First-principles data

SrCu2O2(001) surface [C2/m]; r2SCAN; ionization potential (IP) 4.5 eV